DFT results

AuLa3Si3 [No. 12] was studied in r2SCAN, where its bulk modulus B0 equals 78 GPa. NbTa4Ge3 [No. 140] was studied in r2SCAN, where its bulk modulus B0 equals 211 GPa. Within r2SCAN, rubidium indium molybdate [No. 164] is found to have a bulk modulus B0 of 32 GPa. Sn3Y7C2 [No. 139] was studied in r²SCAN+rVV10, where its bulk modulus B0 equals 79 GPa. Sn4Zr11FeO32 [No. 1] was studied in r2SCAN, where its bulk modulus B0 equals 194 GPa. Within r2SCAN, GdMnTeO6 [C2/c] is found to have a bulk modulus B0 of 148 GPa. gold was studied in PBEsol, where its bulk modulus B0 equals 176 GPa. As measured, it has a bulk modulus of 167 GPa (fcc, commercial purity). SnBeAg2Te4 [No. 121] was studied in r²SCAN+rVV10, where its bulk modulus B0 equals 48 GPa. beta-molybdenum disilicide [No. 180] was studied in r2SCAN, where its bulk modulus B0 equals 222 GPa. Measurements on MoSi2 (I4/mmm) find a bulk modulus of 210 GPa. PrNi [Cmcm] was studied in r2SCAN, where its bulk modulus B0 equals 62 GPa. Within r2SCAN, AgCo7Ge8Te8 [P1] is found to have a bulk modulus B0 of 99 GPa. Within r2SCAN, Zn15CdSi8O40 [No. 1] is found to have a bulk modulus B0 of 98 GPa. magnesium pyrosulfate [No. 2] was studied in r2SCAN, where its bulk modulus B0 equals 37 GPa. Within r2SCAN, U2Ge3Si3 [No. 47] is found to have a bulk modulus B0 of 99 GPa. Within r2SCAN, GaCoMnV [No. 215] is found to have a bulk modulus B0 of 96 GPa. HfNi15Ge4 [P4/mmm] was studied in r2SCAN, where its bulk modulus B0 equals 210 GPa. Within r2SCAN, ZnV3 [No. 65] is found to have a bulk modulus B0 of 123 GPa. Within r²SCAN+rVV10, Dy5CsS8 [No. 12] is found to have a bulk modulus B0 of 45 GPa. Sr2Pd4In3 [Cmce] was studied in r2SCAN, where its bulk modulus B0 equals 79 GPa. Nb14Ba13O42 [No. 2] was studied in r2SCAN, where its bulk modulus B0 equals 187 GPa. Within r²SCAN+rVV10, Cs3S2H [No. 14] is found to have a bulk modulus B0 of 13 GPa. InPd2O4 [No. 88] was studied in r2SCAN, where its bulk modulus B0 equals 165 GPa. Within r2SCAN, InScTe3 [No. 160] is found to have a bulk modulus B0 of 22 GPa. Within r2SCAN, ErInB2O6 [No. 148] is found to have a bulk modulus B0 of 166 GPa. Within r²SCAN+rVV10, CaB2C4 [Amm2] is found to have a bulk modulus B0 of 148 GPa. AgPd2Zr2 [No. 139] was studied in r2SCAN, where its bulk modulus B0 equals 137 GPa. Ga8O18B4 [No. 8] was studied in r2SCAN, where its bulk modulus B0 equals 145 GPa. TbB [No. 63] was studied in r²SCAN+rVV10, where its bulk modulus B0 equals 71 GPa. KMgSb [P4/nmm] was studied in r²SCAN+rVV10, where its bulk modulus B0 equals 27 GPa. Within r2SCAN, CuPtNb6 [No. 200] is found to have a bulk modulus B0 of 197 GPa. Within r2SCAN, ZnCu2Sc [No. 194] is found to have a bulk modulus B0 of 110 GPa. dinickel nitride [No. 123] was studied in r2SCAN, where its bulk modulus B0 equals 248 GPa.